Computed values

Q: What does DFT-PBEsol give for a (110) slab of Ru$_{5}$V$_{4}$Zr (P4/mmm, no. 123) (4.2-Å-thick slab)?
A: The calculated energy band gap is 0.0 eV.

Q: What does DFT-PBEsol give for P substituting for Se in ZnIn2Se4 (P-42m) (1 in 16)?
A: The total magnetic moment per cell is 1 μ_B and the largest on-site spin moment is 0.393 μ_B.

Task: estimate the DFT-r2SCAN result for CMo$_{3}$N$_{5}$Nb$_{3}$ (P3m1, no. 156).
Answer: a-axis lattice constant 2.949 Å and c-axis lattice parameter 16.55 Å

Task: estimate the DFT-r2SCAN result for a neutral vacancy on the zinc sublattice (site 4 of 4) in PdRh$_{2}$Zn$_{9}$ (P4/mmm, no. 123) (48 atoms per supercell).
Answer: D(E) averaged from about 0.4 eV below to about 0.4 eV above E$_{F}$ 0.381 states/eV per atom

Q: What does r2SCAN+rVV10 give for a substitutional antimony impurity at the tin site in La$_{3}$NiPd$_{2}$Sn$_{3}$ (P31m, no. 157) (sublattice concentration 1/9)?
A: The substitutional energy is -0.1 eV.

Task: estimate the BEEF-vdW result for a (010) slab of CS$_{2}$Se$_{3}$Y$_{6}$ (C2/m, no. 12) (17.4-Å-thick slab).
Answer: D(E) averaged from about 0.2 eV below to about 0.2 eV above E$_{F}$ 0.541 states/eV per atom

Task: estimate the DFT-r2SCAN result for a substitutional silver impurity at the platinum site in Al$_{3}$CuNi$_{3}$Pt (P4mm, no. 99) (sublattice concentration 1/4).
Answer: a-axis lattice constant 2.877 Å, c-axis lattice parameter 11.80 Å, average bond length at the dopant site (14 nearest neighbors) 2.793 Å and lattice volume change on a per-atom basis 0.619 %

Q: What does DFT-PBEsol give for a substitutional silver impurity at the nickel site in Al$_{2}$CoIr$_{2}$NiZr$_{2}$ (P$\bar{4}$m2, no. 115) (sublattice concentration 1/4)?
A: The D(E) averaged from about 0.4 eV below to about 0.4 eV above E$_{F}$ is 0.557 states/eV per atom, the spin polarisation of the electronic states near the Fermi level is 11.95 % and the largest on-site spin moment is 1.105 μ_B.

Task: estimate the DFT-PBEsol result for a neutral Ga vacancy in Ta6GaSb (Pm-3) (32-atom cell, from the pure elements).
Answer: formation enthalpy 4.6 eV

Q: What does DFT-HSE06 give for Al$_{4}$CaO$_{10}$Sr$_{3}$ (P1, no. 1)?
A: The atomic volume is 12 Å³/atom.

Q: What does DFT-HSE06 give for a (100) slab of AlCaPt$_{2}$Sc (I$\bar{4}$m2, no. 119) (12.5-Å-thick slab) (remark: doubtful: it includes the strain energy of another functional's geometry)?
A: The surface energy per unit area is 1.2 J m⁻².

Task: estimate the DFT-r2SCAN result for Ba3Sr2CaO6 (C2).
Answer: atomic volume 19 Å³/atom

Q: What does TASK give for a (100) slab of Al$_{4}$AsGaP$_{4}$ (Imm2, no. 44) (7.8-Å-thick slab)?
A: The CBM depth below vacuum is 3.8 eV.

Task: estimate the DFT-r2SCAN result for a (001) slab of MgPdY (Pnma, no. 62) (4.3-Å-thick slab).
Answer: WF 2.6 eV

Task: estimate the mBEEF result for a neutral Se-on-Te antisite in Zn4S2SeTe (Pmm2) (32-atom cell).
Answer: calculated largest spacing between adjacent energy levels near the Fermi level 1.821 eV and calculated occupied-unoccupied gap 1.821 eV

Task: estimate the DFT-PBEsol result for a (10$\bar{1}$1) slab of AgAsO$_{3}$ (R$\bar{3}$, no. 148) (12.4-Å-thick slab).
Answer: surface energy per unit area 0.5 J m⁻²